Calculated properties

| Crystal | Symmetry | Theory | Remark | Enthalpy of formation [eV per atom] |
|---|---|---|---|---|
| Pd5GaSe | P4/mmm | hybrid DFT (HSE06) | doubtful: it includes the strain energy of another functional's geometry | -0.6 |
| NaPS3 | Immm | DFT (LDA) | - | -0.6 |
| Ba6ZrSe8 | Fm-3m | optB88-vdW | - | -2.0 |
| As2CaCr2 | P-3m1 | DFT (PBEsol) | not the ground state | -0.3 |
| Ga4Al3N5P2 | Cm | r2SCAN+D3(BJ) | doubtful: it includes the strain energy of another functional's geometry | -0.7 |
| Au3In | Pmm2 | hybrid DFT (HSE06) | doubtful: it includes the strain energy of another functional's geometry | -0.1 |
| AuBr2Cl4Fr2Sc | I4/mmm | DFT (r2SCAN) | - | -1.9 |
| In6S5Te | Cm | DFT (LDA) | doubtful: it includes the strain energy of another functional's geometry | -0.5 |
| CuPdSc2 | Fm-3m | PET-OMAD-S (machine-learned potential) | - | -0.6 |
| OSeZn2 | I-42d | DFT (PBEsol) | - | -1.0 |
| Cl2I2Li3Na | C2 | DFT (PBEsol) | - | -1.6 |
| HfSiTi | I4/mmm | DFT (LDA) | - | -0.8 |